Computed values

compound, space group, case, theory, remark, result
amorphous Ga-Zn oxide (Ga:Zn = 1:1), -, "O atom (bonded to 1 Ga and 2 Zn; to 1 Ga and 3 Zn without the defect; 2.85 Å from the defect) at interstitial H (charge -1; as H on metal; nearest metals Zn at 1.7 Å, Zn at 1.8 Å, Zn at 2.3 Å, Zn at 2.4 Å and Zn at 2.7 Å)", HSE06 on r2SCAN geometries, such values missed their lab check; a learned potential made the glass; usually not the lowest form at this charge; includes a lasting rearrangement of the glass, C_Q (e²qQ/h) of ¹⁷O -3.73 MHz
oxygen vacancy (V_O) in amorphous gallium tin zinc oxide with Ga:Sn:Zn = 1:2:4, -, mean over sites, HISS + transition-state theory with r2SCAN prefactors, a learned potential made the glass; not checked against measurements, "log10 rate constant (s⁻¹) at 100 °C for the lowest-barrier vacancy migration step, q = +2 3.6; log10 rate constant (s⁻¹) at 250 °C for the lowest-barrier vacancy migration step, q = +2 6.3; log10 rate constant (s⁻¹) at 400 °C for the lowest-barrier vacancy migration step, q = +2 7.9"
Ru, P63/mmc, "free-standing 0.68 nm thick (11-20) film, 5 atomic layers, with 5 F atoms/nm² adsorbed in an ordered layer on the top face", r²SCAN, "not checked against measurements; magnetic here, unlike the bulk, perhaps spuriously", "surface binding energy per adsorbed F atom with respect to ½ F2 (negative if favourable, not ZPE-corrected) -3.68 eV"
amorphous In-Zn oxide (In:Zn = 2:1), -, "In atom (bonded to 6 O at 2.04 to 2.37 Å), defect-free, quenched sample 8", HSE06 on r2SCAN geometries, "such values missed their lab check, which had only other elements; a learned potential made the glass", ¹¹⁵In NQCC (C_Q) -311 MHz
"slab model of the monoclinic ZrO2 (001) surface (P21/c, free-standing, 6 cation layers)", -, "2×1 cell, bare, doped with 2 Sm for Zr and 1 O vacancy per 54 Å² cell, dopants in the outermost cation layer", r2SCAN on r2SCAN+rVV10 geometries, the same calculation in r2SCAN+rVV10 missed its lab check; the doped film is only metastable with the dopants in the middle; includes a rearrangement of a face with the dopants in the middle, "samarium segregation energy relative to the mid-slab position, negative values favorable -0.500 eV per Sm"
AlP (F-43m) with S replacing 1.56% of the P atoms (3.8×10²⁰ cm⁻³), -, "periodic array of neutral dopants, at the undoped r2SCAN lattice, no spin-orbit coupling", TASK on r2SCAN geometries, not checked against measurements, number of delocalised electrons contributed per dopant 1
cleavage of the Ga–As bond by HF in water for the Ga(OH)2(H2O)-AsH2 cluster model of GaAs, -, "4 further explicit waters, etchant at 1 mol/L, an alternative to the lowest path found, direct path with no adduct", ωB97M-V/SMD//B3LYP-D4, "this method missed its lab check; the metal has fewer neighbors than in many solids, so may react far more easily than its film; the metal may hold too few waters; ωB97M-V's barriers on metals are below measured ones", Δ‡G at 25 °C (greatest increase from the reactants or any preceding local minimum) 86.8 kJ mol⁻¹
ordered AlSb0.125As0.875, F-43m, "Mg-on-Al substitution (Mg_Al), an ordered alloy, on the 16e site with 3 As + 1 Sb neighbours at a mean 2.49 Å", r2SCAN with HSE06 band edges + a polaron self-interaction correction, may be too deep; this method missed its lab check, acceptor level (0/-) above Ev 0.46 eV; acceptor level (0/-) below Ec 1.19 eV
the gas-phase dissociative ionization e⁻ + Ti(MeCp)H3 → Ti(MeCp)H2⁺ (rearranged) + H + 2 e⁻, -, -, r2SCAN-D4//ωB97X-D3(BJ), not checked against measurements, thermochemical threshold at 0 K 8.76 eV
"adsorbed H atom on CO-precovered Ir(211), CO precoverage 7.3 × 10¹⁴ cm⁻²", -, 1.09 nm² cell, RPBE//rev-vdW-DF2, the same calculation in rev-vdW-DF2 missed its lab check on clean surfaces; the layer rearranges into a lower form than its reference, "formation energy referenced to gas-phase H2 -0.32 eV; E_ads − E_ads(clean surface), positive if weaker 0.32 eV"
gas-phase dissociation TeH(NEt2) → TeH + NEt2, -, -, CCSD(T)//ωB97X-D3(BJ), not checked against measurements, BDE at 0 K 1.68 eV
"adsorbed H atom on CO-precovered Mo(110), CO precoverage 10.7 × 10¹⁴ cm⁻²", -, 1.12 nm² cell, rev-vdW-DF2, -, "shortest interfacial H–Mo bond, adsorbate H to surface Mo 1.90 Å"
free-standing (111) slab of polar orthorhombic (Pca21) HfO2 with 6 cation layers, -, "polar axis c, with 1 × (OH⁻ added on the positive face and H⁺ added on the negative face), doped with 2 La for Hf and 1 O vacancy per 45 Å² cell, dopants in the middle layers", r2SCAN+rVV10, not checked against measurements, dopant-induced mean bond-vector change of cation layer 1 (layers counted from the polarization's positive face) 0.03 Å; dopant-induced mean bond-vector change of cation layer 2 (layers counted from the polarization's positive face) 0.13 Å; dopant-induced mean bond-vector change of cation layer 3 (layers counted from the polarization's positive face) 0.61 Å; dopant-induced mean bond-vector change of cation layer 4 (layers counted from the polarization's positive face) 0.74 Å; dopant-induced mean bond-vector change of cation layer 5 (layers counted from the polarization's positive face) 0.26 Å; dopant-induced mean bond-vector change of cation layer 6 (layers counted from the polarization's positive face) 0.08 Å
monoclinic zirconium dioxide, -, "Y-on-Zr substitution neighboring a C-on-O substitution (Y_Zr–C_O), charge 0, spin 1/2, on the O site with 3 Zr at a mean 2.09 Å, about C1 symmetry, nucleus: Zr with 7 O at 2.07 to 2.26 Å, 3.12 Å from the atom with the most spin", HSE, the isotropic part lacks core polarization, "b(⁹¹Zr) (axial hf coupling, A∥ = a + 2b) -1.00 MHz"
amorphous In-Ga mixed oxide with a molar In-to-Ga ratio of 1:2, -, "O atom (bonded to 1 In and 2 Ga; 2.53 Å from the defect) at an O vacancy holding one H (charge -1; as H on metal; the missing O was bonded to 1 In and 2 Ga; nearest metals Ga at 1.7 Å, Ga at 1.9 Å, In at 2.2 Å, In at 3.2 Å and Ga at 3.5 Å)", r²SCAN, "such values missed their lab check; a learned potential made the glass; the structure isn't a minimum in HSE06; metals trap two of the electrons, and in HSE06 such forms are almost never as stable as charge +1", C_Q (e²qQ/h) of ¹⁷O 6.24 MHz; quadrupolar asymmetry 0.39
diniobium nitride (Nb2N), P-31m, "vanadium diffusion via vacancies, on Nb's site, paired with a vacancy of Nb", PBEsol on r2SCAN geometries, not checked against measurements; activation energies built on it missed their lab check, "activation energy for migration within the (001) plane 3.04 eV; upper-bound activation energy for migration in three dimensions 3.68 eV; highest saddle-point energy for solute jumps, relative to the most stable solute–vacancy pair 2.96 eV"